Computed values

orthorhombic RhAuCu$_{4}$ (Pmmm, orthorhombic); HSE06; N(E) within ~0.2 eV of E$_{F}$: 0.368 states/eV per atom